Crystal  Symmetry  Case  Functional  Remark  Result
orthorhombic bismuth magnesium chromium oxide (BiMg2CrO6)  #63  -  hybrid DFT (HSE06)  -  electronic permittivity 3.69; refractive index 1.92; birefringence 0.161; reflectance below the gap 0.099; electronic polarisability 14.9 Å³ per formula unit
orthorhombic lanthanum platinum oxide (La2PtO4)  #64  -  DFT (r2SCAN)  -  computed band gap 0.86 eV
orthorhombic cesium gold sulfide (CsAuS)  #63  holes  r2SCAN + spin-orbit coupling  -  Seebeck coefficient at 600 K (doping 1e+18 per cm³) 646 μV/K; Seebeck coefficient at 600 K (doping 1e+19 per cm³) 449 μV/K; Seebeck coefficient at 600 K (doping 1e+20 per cm³) 259 μV/K; Seebeck coefficient at 600 K (doping 1e+21 per cm³) 112 μV/K
monoclinic nickel palladium sulfide (NiPdS4)  #15  at a temperature of 600 K  r2SCAN+rVV10  -  median free path (heat carriers) 16 nm; median speed (heat carriers) 3.5 km/s; median lifetime (heat carriers) 4.2 ps
monoclinic CaZn(SO4)2  #12  -  DFT (r2SCAN)  has imaginary modes; without LO-TO splitting  highest zone-center phonon frequency 1240 cm-1
triclinic gadolinium aluminum chromium sulfide (Gd3AlCrS7)  #1  -  DFT (r2SCAN)  -  rms displacement at 298 K (Cr, a) 0.092 Å; rms displacement at 298 K (Cr, b) 0.091 Å; rms displacement at 298 K (Cr, c) 0.093 Å; rms displacement at 298 K (S, a) 0.094 Å; rms displacement at 298 K (S, b) 0.091 Å; rms displacement at 298 K (S, c) 0.091 Å
tetragonal magnesium zirconium platinum antimonide (MgZrPt2Sb2)  #122  -  HSE06 + spin-orbit coupling  -  undoped conductivity over relaxation time (300 K) 8.9e-05 ×10¹⁸ per Ω m s; undoped conductivity over relaxation time (600 K) 0.021 ×10¹⁸ per Ω m s; undoped conductivity over relaxation time (900 K) 0.18 ×10¹⁸ per Ω m s
orthorhombic BaLaAgTe2S  #63  electrons  HSE06 + spin-orbit coupling  -  highest power factor over relaxation time (300 K) 3.2 ×10¹⁰ W/(m K² s); highest power factor over relaxation time (600 K) 9.0 ×10¹⁰ W/(m K² s); highest power factor over relaxation time (900 K) 17 ×10¹⁰ W/(m K² s)